Compound	Space group	Method	Result
PdSi4P4	P1, #1	r²SCAN	bulk modulus B0 97 GPa
MoSr3O6	C2/m, #12	r²SCAN	stiffness coefficient c46 -13.5 GPa
LuOs2	P63/mmc	r²SCAN	CIELAB lightness L* 83; redness (a*) 1; b* 4; C* 4
AgIrSc2C	P4/mmm, #123	r²SCAN	average net Bader charge per Sc atom 1.66 e; average net Bader charge per Ir atom -0.73 e; average net Bader charge per Ag atom -1.09 e; average net Bader charge per C atom -1.50 e
Au8Pd6Mg	R-3, #148	r²SCAN	imaginary part of the interband dielectric function at 0.5 eV 72; imaginary part of the interband dielectric function at 0.75 eV 35; imaginary part of the interband dielectric function at 1 eV 28; imaginary part of the interband dielectric function at 1.25 eV 25; imaginary part of the interband dielectric function at 1.5 eV 23; imaginary part of the interband dielectric function at 2 eV 19
Ba4MgIn3	P4/mmm	r²SCAN	density of states at the Fermi level 0.60 per eV per atom
V3Ta2B6	Cmmm, #65	r²SCAN	bulk modulus B0 291 GPa
Ru4Sr3O12	I4/mmm, #139	r²SCAN	bulk modulus B0 174 GPa
ordered BaIn1.5Ga2.5	P-4m2, #115	r²SCAN	spectral width of the hyperbolic regime 0.00 eV; absorptive part ε2 of the interband dielectric function averaged from 800 to 2500 nm 33
ErNiAl	P-62m	r²SCAN	position of the reflectivity dip 690 nm; reflectivity at the dip wavelength 48 %
In2NaKBr4	P2/m, #10	r2SCAN+rVV10	average net Bader charge per K atom 0.82 e; average net Bader charge per Na atom 0.88 e; average net Bader charge per In atom 0.72 e; average net Bader charge per Br atom -0.79 e
Pd2Au3	Cmcm	r²SCAN	imaginary part of the interband dielectric function at 3 eV 11; imaginary part of the interband dielectric function at 5 eV 5.3
PdMgLa2O6	R-3, #148	HSE	computed direct gap Eg^dir 3.52 eV; bandgap calculated with spin–orbit coupling (SOC) 3.52 eV
Ru2Mo	P63/mmc, #194	r²SCAN	4d-projected local density of states at the Fermi level per eV per molybdenum atom 1.05; 4d-projected local density of states at the Fermi level per eV per ruthenium atom 1.06
PbFCl-type LaSeF	P4/nmm	r²SCAN	shortest La–F bond length 2.60 angstrom; shortest La–Se bond length 3.08 angstrom
ScPS4	P21/c, #14	r2SCAN+rVV10	density of states effective mass of holes 2.2 m₀; VB effective density of states at 300 K 8e+19 cm^-3; energy separation between the two highest valence bands 0.11 eV
Ca2PbF8	C2/m	r²SCAN	volume 14 Å3/atom
Rb2CrF6	Fm-3m	r2SCAN+U	formation energy from the elements -3.0 eV atom⁻¹
Zr6OS	R-3, #148	r²SCAN	shortest Zr–O bond length 2.27 angstrom; shortest Zr–S bond length 2.48 angstrom
In3ZnPt2Y3	P-62m, #189	r²SCAN	shortest Zn–In bond length 2.76 angstrom; shortest Pt–In bond length 2.89 angstrom; shortest Y–Pt bond length 3.01 angstrom
Hg2Ni2Gd3	Cmmm, #65	r²SCAN	first-neighbor distance r(Ni–Ni) 2.35 angstrom; shortest Gd–Ni bond length 2.83 angstrom; shortest Ni–Hg bond length 2.86 angstrom; shortest Gd–Hg bond length 3.26 angstrom
RhYCaGe2	C2/m, #12	r²SCAN	CIELAB lightness L* 72; redness (a*) 2; b* -1; C* 3
PuNaI4	C2/m, #12	r2SCAN+rVV10	net spin moment 0.0 μ_B/atom
YSr2TlBr8	P2/m, #10	r2SCAN+rVV10	convex hull distance ΔE_hull 71 meV atom⁻¹; E_coh 3.89 eV atom⁻¹; theoretical density 4.19 g/cm³; ΔEf with SOC -2.007 eV atom⁻¹